Computed values

We ran rigid-ion Morse (force field) on orthorhombic TiSi$_2$O$_6$ (C222, no. 21) (under 6 GPa) and found that its minimum optical phonon frequency ω$_{min}$ at the Γ point (imaginary modes negative) is -128.0 cm⁻¹. When tetragonal ordered SnTe$_{0.5}$S$_{0.5}$ (P4/mmm, no. 123) is calculated with SCAN, the minimum optical phonon frequency ω$_{min}$ at the Γ point (imaginary modes negative) is -144.9 cm⁻¹. When Ti4CN3 (Pm-3m) (at 7.5 GPa) is calculated with GFN1-xTB (tight binding), the minimum optical phonon frequency ω$_{min}$ at the Γ point (imaginary modes negative) is 217.6 cm⁻¹. When rhombohedral ordered In$_{0.75}$Ga$_{0.25}$As (R3m, no. 160) (+1.6% (0001) biaxial strain, out-of-plane dimension fixed) is calculated with DFT-r2SCAN, the minimum optical phonon frequency ω$_{min}$ at the Γ point (imaginary modes negative) is 38.45 cm⁻¹.